Simulation summary

Within r²SCAN+rVV10, Pm-3m TmMg(111) on I4122 CdAs2(100) is found to have a shortest interatomic distance across the interface of 2.72 angstrom and an interface dipole potential of -0.818 eV.

R-3m Sr2NBr(10-11) on P63/mmc MoTe2(0001), fit 2 was studied in r²SCAN+rVV10 with HSE06 band edges, where its VBO (Sr2NBr − MoTe2) equals 0.351 eV and its CBO (Sr2NBr − MoTe2) equals 2.02 eV.

Within HSE06 with spin–orbit coupling, GaAs/Ge, strained to Ge (110) is found to have a VBO (GaAs − Ge) of -0.582 eV, a computed band gap Eg of GaAs of 1.31 eV and a computed band gap Eg of Ge of 0.716 eV. Experimentally, the interface of Ge with GaAs has a valence band offset of 0.49 eV (Ge's edge is the higher, average over several GaAs faces, amorphous and crystalline Ge, photoemission).

Within r²SCAN+rVV10, Mg2ZnS3 in Cc is found to have a total magnetic moment per atom of 0.0 Bohr magnetons per atom.

Fd-3m ZnGa2O4(110) on Fddd SrN6(011) was studied in r²SCAN+rVV10, where its separation work equals 1.09 J/m^2, its shortest interatomic distance across the interface equals 2.06 angstrom and its interface dipole potential equals 1.07 eV.

Within r²SCAN+rVV10, Ba2NF(10-14) grown on MgGeP2(001) is found to have a separation work of 1.61 J/m^2, a shortest interatomic distance across the interface of 1.61 angstrom and an interface dipole potential of -2.59 eV.

Within r²SCAN+rVV10, MoSi2(001) grown on Mg(0001) is found to have a separation work of 2.07 J/m^2, a shortest interatomic distance across the interface of 2.57 angstrom and a contact potential difference Φ(MoSi2) − Φ(Mg) of 0.766 eV.

Fm-3m Pt(111) on P6/mmm ScB2(0001) was studied in r²SCAN+rVV10, where its separation work equals 5.64 J/m^2, its shortest interatomic distance across the interface equals 2.52 angstrom and its contact potential difference Φ(Pt) − Φ(ScB2) equals 1.82 eV.

PdGe(011) grown on Y2C(10-14), fit 2 was studied in r²SCAN+rVV10, where its separation work equals 2.24 J/m^2, its shortest interatomic distance across the interface equals 1.98 angstrom and its contact potential difference Φ(PdGe) − Φ(Y2C) equals 1.76 eV.

Within r²SCAN+rVV10, I41/amd Sn(110) on F-43m BN(110) is found to have a shortest interatomic distance across the interface of 2.30 angstrom and an interface dipole potential of -0.372 eV.

Within r²SCAN+rVV10 with HSE06 band edges, the AlGaAs2(100) [zincblende (110)]/CaMg2As2(10-11) heterojunction is found to have a VBO (AlGaAs2 − CaMg2As2) of -0.254 eV and a CBO (AlGaAs2 − CaMg2As2) of -0.346 eV.

Within r²SCAN+rVV10, YIr2(100) grown on Ba4As2O(001) (remark: this method failed a lab check: work of separation) is found to have a separation work of 2.24 J/m^2.

the Gd2Sn2O7(110)/NbFeSb(110) heterojunction was studied in r²SCAN+rVV10 with HSE06 band edges (remark: 4f levels left out), where its VBO (Gd2Sn2O7 − NbFeSb) equals -2.95 eV and its CBO (Gd2Sn2O7 − NbFeSb) equals 0.351 eV.

Pna21 MgSiN2(010) on I41/a BaMoO4(101) was studied in r²SCAN+rVV10, where its separation work equals 1.08 J/m^2, its shortest interatomic distance across the interface equals 1.65 angstrom and its interface dipole potential equals 2.34 eV.

P42/mnm RuO2(101) on P-3m1 La2O3(0001) was studied in r²SCAN+rVV10, where its shortest interatomic distance across the interface equals 1.99 angstrom and its interface dipole potential equals 1.22 eV.

Ba(110) bonded to Ta-terminated Ta2N(10−11) (ε-Fe2N structure) was studied in r²SCAN+rVV10, where its ideal work of separation (W_sep) equals 2.25 J/m^2, its W_adh (upper limit 2 × metal surface energy) equals 0.798 J/m^2, its Young contact angle θY equals 0 ° and its interfacial separation equals 1.95 angstrom.

the CaCd2As2(0001)/SrMg2As2(0001) heterojunction was studied in r²SCAN+rVV10 with HSE06 band edges, where its VBO (CaCd2As2 − SrMg2As2) equals 0.597 eV and its CBO (CaCd2As2 − SrMg2As2) equals -0.356 eV.

C2/m CuAl(001) on P6/mmm YGa2(0001) was studied in r²SCAN+rVV10, where its separation work equals 2.91 J/m^2, its shortest interatomic distance across the interface equals 2.58 angstrom and its contact potential difference Φ(CuAl) − Φ(YGa2) equals 0.722 eV.

Within r²SCAN+rVV10, Pm-3m KZnF3(100) on Pm-3m BaSnO3(100) is found to have a separation work of 2.18 J/m^2, a shortest interatomic distance across the interface of 1.93 angstrom and an interface dipole potential of 1.68 eV.

Within r²SCAN+rVV10 with HSE06 band edges, the InSb(111)A/MgAl2C2(0001) heterojunction is found to have a VBO (InSb − MgAl2C2) of 0.772 eV and a CBO (InSb − MgAl2C2) of -1.67 eV.

the ZrGeO4(103)/hexagonal BN(0001) heterojunction was studied in r²SCAN+rVV10 with HSE06 band edges, where its VBO (ZrGeO4 − BN) equals -1.62 eV and its CBO (ZrGeO4 − BN) equals -1.31 eV.

Within a dielectric-dependent hybrid with spin–orbit coupling, Ba0.5Sr0.5TiO3/KTaO3 on K0.5Ag0.5TaO3(001) (remark: this method failed a lab check: barrier for electrons) is found to have a CBO (KTaO3 − Ba0.5Sr0.5TiO3) of 0.0947 eV.

Within r²SCAN+rVV10, MoP(10-10) grown on CaS(100) (remark: this method failed a lab check: work of separation) is found to have a separation work of 0.614 J/m^2.

Within r²SCAN+rVV10, Al(100) grown on tetragonal PbTiO3(210), fit 3 is found to have a shortest interatomic distance across the interface of 1.79 angstrom and an interface dipole potential of 0.686 eV.

Within r²SCAN+rVV10 with HSE06 band edges, R-3m RbLuS2(0001) on F-43m ZnS(111)A is found to have a VBO (RbLuS2 − ZnS) of 3.08 eV and a CBO (RbLuS2 − ZnS) of 2.90 eV.

InGaAs (In content 81.25%)/In0.3125Al0.6875As0.5P0.5, strained to InP (001) was studied in HSE06 with spin–orbit coupling, where its CBO (In0.3125Al0.6875As0.5P0.5 − In0.8125Ga0.1875As) equals 0.782 eV, its VBO (In0.8125Ga0.1875As − In0.3125Al0.6875As0.5P0.5) equals 0.471 eV, its computed band gap Eg of In0.8125Ga0.1875As equals 0.421 eV and its computed band gap Eg of In0.3125Al0.6875As0.5P0.5 equals 1.67 eV.

Within r²SCAN+rVV10 with HSE06 band edges, the hexagonal CdSe(11-20)/trigonal La2O3(0001) heterojunction is found to have a VBO (CdSe − La2O3) of 1.14 eV and a CBO (CdSe − La2O3) of -2.68 eV.

Ca(100) grown on Ca3Ti2O7(100) was studied in r²SCAN+rVV10, where its shortest interatomic distance across the interface equals 2.20 angstrom and its interface dipole potential equals 1.24 eV.

Within r²SCAN+rVV10 with HSE06 band edges, the ZnGa2O4(100)/SrHfO3(010) heterojunction is found to have a VBO (ZnGa2O4 − SrHfO3) of -1.23 eV and a CBO (ZnGa2O4 − SrHfO3) of -2.55 eV.

Within r²SCAN+rVV10, Ag(100) grown on NbC(100) is found to have a separation work of 1.54 J/m^2, a shortest interatomic distance across the interface of 2.38 angstrom and a contact potential difference Φ(Ag) − Φ(NbC) of 0.591 eV.

Heusler Fe2MnSi was studied in r2SCAN, where its maximum local magnetic moment equals 2.76 Bohr magnetons, its Js equals 0.00 T, its magnitude of the spin polarisation of the Fermi-level density of states equals 0.00 % and its energy of the lowest non-ferromagnetic order relative to the ferromagnetic state equals -50 meV per magnetic atom. In the lab, it shows a saturation moment per atom of 0.6 μB (L2_1, 5 K, bulk, prepared at 900 C).

Al0.3125Ga0.6875As0.6875Sb0.3125/AlAs, strained to GaAs (001) was studied in HSE06 with spin–orbit coupling, where its CBO (AlAs − Al0.3125Ga0.6875As0.6875Sb0.3125) equals -0.258 eV, its VBO (Al0.3125Ga0.6875As0.6875Sb0.3125 − AlAs) equals 0.930 eV, its computed band gap Eg of Al0.3125Ga0.6875As0.6875Sb0.3125 equals 1.30 eV and its computed band gap Eg of AlAs equals 1.97 eV.